A neutral Pb vacancy in CaPbS$_{2}$ (P4/mmm) was studied in r2SCAN+rVV10, where its change in total cell magnetization due to one vacancy equals 0.00 μB.
Within DD-r2SCANH, MgSc$_{4}$Al$_{6}$O$_{16}$ (C2) is found to have a DD-r2SCANH minimum direct gap minus fundamental gap of 0.02 eV.
K$_{2}$MgHfS$_{4}$ (I$\bar{4}$2m) was studied in r2SCAN+rVV10, where its atomic volume equals 25 A^3/atom.
Within r2SCAN, the (001) surface of BaSr$_{11}$Fe$_{8}$O$_{24}$ (C2/m) is found to have an ionization energy of 3.7 eV.
Be$_{4}$AlSi$_{2}$C$_{4}$N (P3m1) was studied in HSE06, where its theoretical bandgap energy equals 2.1 eV.
Within r2SCAN, GeSiO$_{4}$ (P2$_{1}$) is found to have a K$_{0}$ of 18 GPa.
SrZn$_{2}$As$_{2}$ (P$\bar{3}$m1) was studied in r2SCAN, where its atomic volume equals 22 A^3/atom.
LiSbO3 (Pnna) was studied in r2SCAN, where its mass per unit volume equals 5.42 g cm⁻³, its formation energy with respect to competing phases equals -51 meV/atom and its atomization energy per atom equals 4.38 eV per atom.
LaInSe$_{2}$ (R$\bar{3}$m) was studied in G0W0 with spin-orbit coupling, where its theoretical bandgap energy equals 1.9 eV.
Within r2SCAN, Lu$_{8}$O$_{11}$ (P1) is found to have a mass per unit volume of 9.41 g cm⁻³, a formation energy with respect to competing phases of 32 meV/atom and an atomization energy per atom of 7.16 eV per atom.
Within r2SCAN, Mg$_{2}$Hf$_{2}$C (P$\bar{3}$m1) is found to have a mass per unit volume of 7.26 g cm⁻³, a formation energy with respect to competing phases of 12 meV/atom, an atomization energy per atom of 5.24 eV per atom and a Fermi-level density of states of 0.42 per eV per atom.
Within the study of doping limits (r2SCAN+rVV10, against HSE06's band edges), GaAlGe2Se2 (R3m) is found to have a Fermi-level limit for hole doping, measured upward from the top of the valence band of -0.66 eV and an n-type pinning energy below the CBM of 0.37 eV.
Within HSE06, CdSe$_{3}$I$_{2}$ (P$\bar{1}$) is found to have a theoretical direct band gap of 2.72 eV.
RbY$_{7}$Te$_{20}$ (C222$_{1}$) was studied in r2SCAN+rVV10, where its total magnetic moment per atom equals 0.0 μB per atom.
The (010) surface of Nb$_{2}$BC (Cmcm) was studied in r2SCAN+rVV10, where its surface energy equals 2.5 J m⁻².
Within r2SCAN, Mg3Co2Ga7 (C2/c) is found to have a mass per unit volume of 5.79 g cm⁻³, a formation energy with respect to competing phases of 0 meV/atom, an atomization energy per atom of 3.08 eV per atom and a Fermi-level density of states of 0.39 per eV per atom.
Within r2SCAN+rVV10, PtSb$_{2}$(PO$_{4}$)$_{2}$(P$_{2}$O$_{7}$)$_{2}$ (R$\bar{3}$) is found to have a G-modulus of 49 GPa and a Young's modulus (Y) of 118 GPa.
RbScTe2 (R-3m) was studied in HSE06, where its theoretical bandgap energy equals 1.4 eV.
ScMnSi (P-62m) was studied in r2SCAN, where its K$_{0}$ equals 97 GPa.
Within r2SCAN, Mn$_{2}$FeNi$_{4}$Cd$_{4}$ (P4/mmm) is found to have a G-modulus of 29 GPa and a Young's modulus (Y) of 75 GPa.
The (100) surface of Ba$_{3}$SnS (Pnma) was studied in r2SCAN+rVV10, where its ionization energy equals 1.8 eV.
Within r2SCAN+rVV10, CaPbMgTeO$_{6}$ (P2$_{1}$) is found to have a total magnetic moment per atom of 0.0 μB per atom.
Within LDA, Ti$_{2}$BO (Cmcm) (compare: mixture) is found to have a LDA equilibrium volume of 9.54 A^3/atom, a LDA-calculated formation enthalpy ΔH$_{f}$ at 0 K of -1.928 eV per atom and a highest LDA on-site magnetic moment of 0.00 μB.
Within r2SCAN+rVV10, KPt$_{3}$Ga$_{4}$ (P4/mmm) (face: (0 0 1)) is found to have a weighted surface energy γ̄ (Wulff shape) of 0.94 J m⁻², a proportion of the equilibrium particle surface occupied by the dominant facet type of 28 %, an ECS flatness of 1.27, an elongation of the equilibrium crystal shape of 1, an equilibrium crystal shape (ECS) sphericity Ψ of 0.95 and a ΔE$_{f}$ (5 nm particle) of -0.382 eV per atom.
ThZr$_{2}$N (Cmmm) was studied in r2SCAN, where its atomic volume equals 21 A^3/atom.
Ti$_{5}$CuSb$_{3}$ (P6$_{3}$/mcm) was studied in PBEsol, where its mass per unit volume equals 7.23 g cm⁻³, its formation energy with respect to competing phases equals -45 meV/atom and its Fermi-level density of states equals 0.58 per eV per atom.
Within learned potential, on a structure that it relaxed and DFT didn't, the (105) surface of TaMo$_{4}$ (I4/mmm) is found to have an E$_{ads}$(H) from an ML potential on its own relaxed geometry without DFT relaxation of -0.93 eV, an E$_{ads}$(C) from an ML potential on its own relaxed geometry without DFT relaxation of 1.15 eV and a CH$_{3}$ adsorption energy from a machine learning potential (structure relaxed with that potential, not DFT) of -0.29 eV.
AgPdTe4 (P-3m1) was studied in optB86b-vdW, where its total magnetic moment per atom equals 0.0 μB per atom.
HfV$_{7}$S$_{14}$ (P$\bar{3}$) was studied in r2SCAN, where its atomic volume equals 19 A^3/atom.
Within r2SCAN, La$_{3}$VO$_{7}$ (P6$_{3}$) is found to have a K$_{0}$ of 109 GPa.
Zn5TeS6 (P42/mmc) was studied in r2SCAN+rVV10, where its ΔE$_{f}$ equals -0.8 eV per atom.
Within r2SCAN, ZrTe (R-3m) is found to have a ΔE$_{f}$ of -0.6 eV per atom.